Calculated properties

With r2SCAN, we obtain for P substituting for Mo at the coincidence interface of tetragonal MoSi2(110) with Ti(0001) (substituting on the most compressed Mo site, one solute atom per 0.71 nm², matched at 4:9 surface cells, rotated by 0.1°, Ti strained by 2.8% and 2.5%) (remark: not checked against measurements; an idealized interface, with no sites tried inside the Ti) a segregation energy E_seg (zero: solute substituting in bulk MoSi₂, negative: bound) of -1.17 eV.
With r2SCAN, we obtain for P_Si at the (114)[11̄0] symmetric tilt grain boundary in C11b MoSi₂ (Si-site substitution at the site of greatest compression, GB area per solute 0.81 nm²) (remark: not checked against measurements) a segregation energy E_seg (zero: solute substituting in bulk MoSi₂, negative: bound) of -0.06 eV.
With r2SCAN, we obtain for Mo-site W at the commensurate tetragonal MoSi₂(110)/TiN(111) heterointerface, Ti-terminated on the TiN side (solute on the most compressed Mo site, one per 0.71 nm², 4:9 cell match, 0.1° rotation, TiN strain 0.9% and 0.6%) (remark: not checked against measurements; an idealized interface, with no sites tried inside the TiN) a segregation energy E_seg (zero: solute substituting in bulk MoSi₂, negative: bound) of 0.00 eV.